Ag3NaO24Ru2S6 in C2/m, no. 12 by DFT-r2SCAN → mass density 4.00 g/cm3, energy of cohesion 4.24 eV/atom